DFT results

With SCAN+rVV10, we obtain for ordered Sc0.5Al0.5N (R-3m) (-1.6% uniaxial deformation along [11-20]) a theoretical lowest direct bandgap of 2.954 eV.

With PBE0, we obtain for Cu2ZnSiSSe3 (Cm) ((001) in-plane biaxial strain of +1.6%, no out-of-plane cell relaxation) a lowest zone-center optical phonon frequency (negative if imaginary) of 69.85 cm^-1.

Calculations on Li2RhIn (F-43m) with DFT-LDA yield an atomic volume of 14.6 Å³ per atom.

Calculations on the strontium palladium bromide SrPdBr6 (R-3) with GW (G₀W₀@HSE06) yield a theoretical lowest direct bandgap of 2.925 eV.

With DFT (PBEsol), we obtain for zinc metavanadate (ZnV2O6) (C2) ((100) in-plane biaxial strain of +0.75%) an atomic volume of 13.5 Å³ per atom.

With DFT (PBEsol), we obtain for LaCu2BiO2Se2 (P4mm) ((100) in-plane biaxial strain of +0.5%) a lowest zone-center optical phonon frequency (negative if imaginary) of 49.63 cm^-1.

With DFT (PBEsol), we obtain for BaSrCu4 (P6/mmm) an atomic volume of 22.3 Å³ per atom.

With r2SCAN meta-GGA, we obtain for CsInF2Cl2 (P4/mmm) a median of the energy distribution of optical transitions of 11.02 eV.